r²SCAN gives Ir_{In} in ordered In0.25Al0.75As (space group P-43m) (ordered phase of the alloy) a Bader charge of the Ir atom (defect charge +2) of -0.18 e and a Bader charge of the Ir atom (defect charge +1) of -0.19 e.
optB88-vdW on rev-vdW-DF2 geometries gives an ordered monolayer of the phosphonic acid C18H39O3P (R-PO(OH)2 → RPO3* + H2, R = octadecyl) on bare Pt(111) (5 molecules per nm², 1 per cell) (remark: this kind of calculation missed its lab check; such changes were mostly too negative; noisy by about 0.05 eV) a change in work function on coating of -1.68 eV.
LAK on r2SCAN geometries predicts that a Ga atom (bonded to 4 O; to 5 O without the defect; 2.64 Å from the defect) at interstitial H (charge -1; as H on metal; nearest metals Ga at 1.5 Å, In at 2.5 Å, Ga at 2.6 Å, Ga at 3.1 Å and In at 3.4 Å) in amorphous In-Ga oxide (In:Ga = 2:1) (remark: such values missed their lab check; a learned potential made the glass; usually not the lowest form at this charge; includes a lasting rearrangement of the glass) has a quadrupole coupling C_Q of ⁷¹Ga of 29.7 MHz.
r²SCAN gives substitutional In on the Ti site in amorphous Ti38B25N37 (averaged over the different sites) (remark: not checked against measurements; a learned potential made the glass) a substitution energy (against bulk In and bulk Ti) of 4.38 eV.
GGA-PBEsol gives the band of the symmetric Ga-C stretch of CH2 bonded to C and Ga (2 modes per cell) at the reacting site after the step O-H* + GaEt3 → O-GaEt2* + C2H6 on OH-covered monoclinic HfO2(-111) (2.3 terminal OH nm⁻², 2.3 bridging OH nm⁻²) (cell covering 1.3 square nanometres) (remark: the product may have lower forms) a mean length of the stretching bonds of 1.980 Å.
r2SCAN on HSE06 geometries gives W on Hf's site in HfZrO4 (space group Pc) (polar orthorhombic phase, Hf and Zr in alternate (001) planes, charge -1, spin 3/2, about C1 symmetry, nucleus: O with 1 Hf at 2.03 Å and 2 Zr at 2.03 to 2.14 Å, 2.8 Å from the atom with the most spin) (remark: the sign means little, as η is near 1) a quadrupole coupling eQVzz/h of ¹⁷O of 0.83 MHz.
r2SCAN-D4/SMD//B3LYP-D4 predicts that the aqueous cleavage of the Si-N bond of Si(NHSiH3)(NH2)2-NHSiH3 (a cluster model of silicon nitride) by HO2⁻ (keeping its O-O bond) (3 further explicit waters, etchant at 1 mol/L, associative path) (remark: this method missed its lab check; ωB97M-V's Si-N barriers are far below those from measured etch rates) has a Gibbs energy barrier at 25 °C (largest rise from the reactants or any minimum reached first) of 40.3 kJ/mol and a log10 of the Eyring rate per bond in s⁻¹ (25 °C, 1 mol/L of etchant) of 5.7.
r2SCAN ΔSCF on r2SCAN+rVV10 geometries gives an Al atom (bonded to 2 C and Cl, and to O of the surface) of intact adsorbed AlEt2Cl on α-cristobalite SiO2(101) with 4.9 Q³ silanols/nm² (surface coverage 0.61 nm⁻²) (remark: its lab check passed, but had no case like this; its calibration, in a metal, may not carry over) a core-level Al 2p3/2 binding energy (from the vacuum level of the adsorbate-free surface, calibrated to one measured line) of 78.98 eV.
HSE06 gives an O vacancy near the interface of ZrO2/SiO2 on Si(001) (0.8 Å into the amorphous SiO2 from interface 3, the second interface of SiO2 with ZrO2, at a site bonded to 1 Si + 2 Zr) (remark: one site in one model; shallow levels aren't counted; a nearby site is lower; a lower state of another sort isn't counted) a stable charge with the Fermi level at the VBM of Si of 2 e and a stable charge with the Fermi level at the CBM of Si of 0.00 e.
PBE0-D3(BJ)//ωB97X-D3(BJ) predicts that the gas-phase protolysis MoH2(EtCp)2 + N2H4 → MoH(NH2NH)(EtCp)2 + H2 (remark: the same calculation in ωB97M-V missed its lab check on transition metals' reaction enthalpies) has a reaction enthalpy at 298 K of 46.8 kJ/mol.
r2SCAN ΔSCF on r2SCAN+rVV10 geometries gives a surface Zr atom (bonded to 6 O, and to I of the adsorbate; 1.2 Å below the adsorbate-free surface's top heavy atom; one of 2 alike) beside intact adsorbed SiH2I2 on ZrO2(-111) (monoclinic, clean surface) (surface coverage 0.75 nm⁻²) (remark: its lab check passed, but had no case like this; partly dissociated, with a bond stretched by over 18%; at best metastable, as a reacted form is lower; less sure for a transition metal in a compound) a core-level Zr 3d5/2 binding-energy shift (relative to the substrate's own line) of 0.09 eV, an initial-state part of the Zr 3d5/2 shift (relative to the substrate's own line) of 0.06 eV and a final-state (screening) part of the Zr 3d5/2 shift (relative to the substrate's own line) of 0.03 eV.
collision-limit rate theory on ωB97M-V//ωB97X-D3(BJ) predicts that the gas-phase formation of Re(HCOO)Cl4 and HCl from ReCl5 and HCOOH by protonolysis (remark: this method missed its lab check on rates; no saddle was found, and the real rate may be far lower; strong spin-orbit coupling is left out) has a log10 of an upper bound on the reaction probability per collision (100 °C, high-pressure limit) of -0.6, a log10 of an upper bound on the reaction probability per collision (200 °C, high-pressure limit) of -0.7, a log10 of an upper bound on the reaction probability per collision (300 °C, high-pressure limit) of -0.8 and a log10 of an upper bound on the reaction probability per collision (400 °C, high-pressure limit) of -0.8.
r2SCAN on r2SCAN+rVV10 geometries gives a Cl atom (in Cl4H3N2Si2; bonded to Si; one of 4 alike) of the adsorbed product of the step N-Si(SiCl3)Cl2* + N2H4 → N-Si(SiCl3)Cl(NHNH2)* + HCl (earlier: Si2Cl6 binds at N-H and loses Cl as HCl; SiCl3 = trichlorosilyl) on β-Si3N4 (0001) with surface densities of 6.0 nm⁻² for NH2 and 6.0 nm⁻² for NH (surface coverage 0.67 nm⁻²) (remark: the product may have lower forms) a Bader charge of Cl (ground state) of -0.75 e, a Bader charge of Cl (with the core hole, counting its charge) of 0.02 e, an adsorbate's gain of Bader electrons with the core hole (which overstates the charge transfer) of 0.12 and a range of the initial-state Cl 2p3/2 shifts over the like atoms (highest less lowest) of 0.46 eV.
HSE06 predicts that Rh on Be's site in wurtzite BeO (space group P63mc) (with the pure elements as reservoirs) (remark: a hybrid suits this metal reservoir poorly; not checked against measurements) has a formation energy with Fermi level at valence band top (charge -1) of 13.68 eV, a formation energy with Fermi level at valence band top (charge -2) of 20.70 eV and a formation energy with Fermi level at valence band top (charge -3) of 28.46 eV.
LAK on r2SCAN geometries gives an O atom (bonded to 1 In and 2 Ga; 2.77 Å from the defect) at interstitial H (charge -1; as H on metal; nearest metals Ga at 1.6 Å, In at 1.9 Å, Ga at 2.9 Å, Ga at 3.3 Å and In at 3.6 Å) in amorphous In-Ga-O with In:Ga = 1:2 (remark: such values missed their lab check; a learned potential made the glass; usually not the lowest form at this charge) a quadrupole coupling C_Q of ¹⁷O of 4.67 MHz.
DD-PBE0 on HSE06 geometries gives the (Fe_{Ga} + P_{N}) complex in hexagonal GaN (charge 0, spin 5/2, about C3v symmetry, nucleus: Ga with 4 N at 1.96 to 1.97 Å, 5.54 Å from the atom with the most spin) a quadrupole coupling eQVzz/h of ⁶⁹Ga of 5.20 MHz and a net spin on the atom (in its Voronoi cell) of 0.004 electrons.
ωB97M-V//ωB97X-D3(BJ) predicts that the gas-phase ligand exchange Ru(acac)2(CO)2 + SiH(CH3)3 → RuH(acac)(CO)2 + Si(CH3)3(OC(CH3)(CHC(CH3)(O))) (acac: acetylacetonate) (remark: not checked against measurements) has a reaction enthalpy at 298 K of 12.4 kJ/mol, a Gibbs energy of reaction at 100 °C and 1 bar of -4.0 kJ/mol, a Gibbs energy of reaction at 200 °C and 1 bar of -8.3 kJ/mol, a Gibbs energy of reaction at 300 °C and 1 bar of -12.5 kJ/mol and a Gibbs energy of reaction at 400 °C and 1 bar of -16.8 kJ/mol.
ωB97M-V/SMD//B3LYP-D4 gives the reaction of F⁻ with SiH3-SiH3 in water breaking the Si-Si bond (cluster model of Si) (adduct-free direct alternative to the lowest reaction path identified, at 1 M etchant with 6 more explicit waters) (remark: this method missed its lab check; rough, as a constrained structure stands in for a saddle) a Gibbs energy barrier at 25 °C (largest rise from the reactants or any minimum reached first) of 100.2 kJ/mol.
ωB97X-D3(BJ) gives the gas-phase protolysis NiCp2 + CH3SH → Ni(CH3S)Cp + CpH a Ni-C distance (reacting bond in the first reactant) of 2.19 Å, a Ni-C Mayer bond order (reacting bond in the first reactant) of 1.87, a Hirshfeld charge on the Ni in the first reactant of 0.23 e, a H-S distance (reacting bond in the second reactant) of 1.34 Å and a H-S Mayer bond order (reacting bond in the second reactant) of 0.98.
LAK on r2SCAN geometries predicts that an O atom (neighbours In at 2.05 Å (which has 3 O), In at 2.08 Å (5 O), In at 2.12 Å (5 O); 2.66 Å from the defect) at an O vacancy holding one H (charge 0; as H on metal; the missing O was bonded to 3 In and 1 Ga; nearest metals Ga at 1.8 Å, In at 2.3 Å, In at 2.5 Å, In at 2.8 Å and In at 3.5 Å) in amorphous In-Ga-Zn oxide (In:Ga:Zn = 10:1:1) (remark: a learned potential made the glass; it may ionize in a larger cell; this form is never the stable one in HSE06) has a net s spin on the atom (in its PAW sphere) of 0.007 electrons and a net p spin on the atom (in its PAW sphere) of 0.074 electrons.
ωB97X-D3(BJ) gives the gas-phase protolysis MoHCp(CO)3 + HI → MoHI(CO)3 + CpH a Mo-C distance (reacting bond in the first reactant) of 2.31 Å, a Mo-C Mayer bond order (reacting bond in the first reactant) of 1.96, a Hirshfeld charge on the Mo in the first reactant of 0.30 e, a H-I distance (reacting bond in the second reactant) of 1.61 Å and a H-I Mayer bond order (reacting bond in the second reactant) of 0.99.
r2SCAN + one-dimensional multiphonon theory with HSE06 coupling gives V_{S} in zinc-blende ZnS (space group F-43m) (net magnetization 1 μB (q = +1), 0 μB (q = 0)) (remark: one charge is never the lowest (negative U); one vibration describes it poorly; other routes probably dominate; such values missed their lab check badly, and real capture can be far faster) a direct multiphonon capture cross-section at 300 K (electron capture at charge +1) of 2.7e-14 cm² and a direct multiphonon capture cross-section at 300 K (hole capture at charge 0) of 2.8e-16 cm².
HSE06 predicts that substitutional Co–Te vacancy complex, with Co at the Mo site, in freestanding monolayer 2H-MoTe2 (remark: the spin is unsure; may be a broken-symmetry spin state; such sites, shapes and spins missed their lab check) has a net spin moment (charge +1) of 2 μB.
B3LYP-D4/C-PCM gives the cleavage of the Ti-O bond in Ti(OSiH3)2(OH)-OSiH3 (a model cluster for Ti silicate) by aqueous H3PO4 (extra explicit waters: 3, etchant: 1 M, path: new group binds to the metal first) (remark: this method missed its lab check; rough, as its top isn't a saddle; the metal has fewer neighbors than in many solids, so may react far more easily than its film; the metal may hold too few waters; ωB97M-V's barriers on metals are below measured ones; forms with a further bridge, which can be much lower, were left out) a Gibbs energy rise at 25 °C (between the two points that set ωB97M-V's barrier) of 26.9 kJ/mol.
RPBE gives grain-boundary diffusion of Mg in the Σ9 (114)[1-10] symmetric tilt boundary of bcc Mo (remark: the same calculation in r2SCAN missed its lab check; may depend on the cell's width) an activation energy including any defect formation (along [1-10]) of 2.91 eV, an activation energy in the easiest direction minus the bulk's of -0.95 eV and an activation energy in the easiest direction minus the bulk's, plus the segregation energy of -2.02 eV.
HISS gives Mg on Sc's site in cubic Sc2O3 (space group Ia-3) (on the Sc site with 6 O neighbours at a mean 2.12 Å, net spin 1 μB at charge 0 and 0 μB at charge -1, in a metastable form at charge 0) (remark: the same atoms are lower as another defect) a mass-weighted displacement ΔQ between the charge states (0/-1) of 2.25 amu^½ Å and a largest displacement of an atom between the charge states (0/-1) of 0.22 Å.
r2SCAN ΔSCF on r2SCAN+rVV10 geometries predicts that a C atom (bonded to 3 H and Si; one of 2 alike) of intact adsorbed SiH2Me2 on clean Cu(111) (surface coverage 1.14 nm⁻²) (remark: not checked against measurements) has a core-level C 1s binding-energy shift (relative to C bonded to 3 H and Si in gaseous SiH2Me2, after adding the adsorbate-free surface's work function) of -1.26 eV, an initial-state part of the C 1s shift (relative to C bonded to 3 H and Si in gaseous SiH2Me2, after adding the adsorbate-free surface's work function) of 0.98 eV and a final-state (screening) part of the C 1s shift (relative to C bonded to 3 H and Si in gaseous SiH2Me2, after adding the adsorbate-free surface's work function) of -2.24 eV.
rev-vdW-DF2 gives the band of the symmetric C-H stretch of CH3 bonded to N (3 modes per cell) at the reacting site after the step N-H* + Hf(NEtMe)4 → N-Hf(NEtMe)3* + HNEtMe on Si(100)-2×1 saturated with one NH2 and one H per dimer (NH2 groups aligned on one side of the row) (cell covering 1.2 square nanometres) (remark: the product may have lower forms) a harmonic wavenumber (intensity-weighted mean) of 2844 cm-1.
r2SCAN+rVV10 gives a free-standing (111) film of 6 cation layers cut from polar orthorhombic (Pca21) Hf0.5Zr0.5O2 (polar axis c, Hf and Zr in alternate planes, 1×2 cell, with 2 × (OH⁻ added on the positive face and H⁺ added on the negative face), doped with 2 La for Hf and 1 O vacancy per 91 Å² cell, dopants in the outermost cation layer at the polarization's negative face) (remark: not checked against measurements; includes a lasting rearrangement of the host) a mean change on doping in the bond vectors of cation layer 1 (counted from the polarization's positive face) of 0.00 Å, a mean change on doping in the bond vectors of cation layer 2 (counted from the polarization's positive face) of 0.00 Å, a mean change on doping in the bond vectors of cation layer 3 (counted from the polarization's positive face) of 0.01 Å, a mean change on doping in the bond vectors of cation layer 4 (counted from the polarization's positive face) of 0.02 Å, a mean change on doping in the bond vectors of cation layer 5 (counted from the polarization's positive face) of 0.09 Å and a mean change on doping in the bond vectors of cation layer 6 (counted from the polarization's positive face) of 0.42 Å.
r2SCAN+rVV10 predicts that Mg_3 on clean TaC(100) (most stable flat-lying geometry) has a shortest Mg-Mg distance within the cluster of 3.03 Å, a shortest distance to a surface C atom of 2.18 Å, a net Hirshfeld spin moment on the cluster of 0.0 μB and an adhesion energy against the free cluster frozen in this shape (positive if bound) of 5.17 eV.
r²SCAN gives an In atom (bonded to 6 O; 3.39 Å from the defect) at an O vacancy (charge +2; the missing O was bonded to 2 In and 2 Zn; nearest metals Zn at 1.8 Å, In at 2.6 Å, Zn at 2.6 Å, In at 2.7 Å and In at 3.4 Å) in amorphous oxide with a metal composition of In:Ga:Zn = 2:1:3 (remark: such values missed their lab check, which had only other elements; a learned potential made the glass; includes a lasting rearrangement of the glass) a quadrupole coupling C_Q of ¹¹⁵In of -110 MHz and a field-gradient asymmetry η of 0.89.
rev-vdW-DF2 gives CH3OH* → CH2OH* + H* on Ru(10-15) with 2.4 Me-amd per nm² (1.69 nm² cell, Me-amd: N,N'-dimethylacetamidinate) (remark: this method missed its lab check on clean surfaces' barriers; the clean surface's cell may differ in width) an energy of the transition state less that on the clean surface, both relative to the gas of 0.53 eV.